Simulation summary

| Crystal | System | Functional | Remark | log10 of the rate constant from the adsorbed state in s⁻¹ at 250 °C |
|---|---|---|---|---|
| amorphous Al2O3 film surface with an areal OH density of 7.2/nm² | reaction tBuCOOH → O2CtBu* + H* (by O-H scission; tBuCOOH = pivalic acid), supercell area 1.11 nm², p_gas = 10 Pa | transition-state theory on ωB97M-V//r²SCAN+rVV10 | r2SCAN+rVV10 missed its lab check on sticking probabilities; includes a surface proton's move; one patch of a glass that a learned potential made; the slab has a lower form; with estimated vibrations | 9.3 |
| bare Ru(0001) | reaction Hf(NMe2)4 → Hf(NMe2)3* + NMe2* (Hf(NMe2)4 = tetrakis(dimethylamido)hafnium) at a full inhibitor layer of aniline (bound by aniline → C6H6N* + ½ H2; 1.9 per nm²), 1.57 nm² cell, gas at 10 Pa | transition-state theory on rev-vdW-DF2//r²SCAN+rVV10 | not checked against measurements; from a constrained structure, not a true saddle; with estimated vibrations | -2.1 |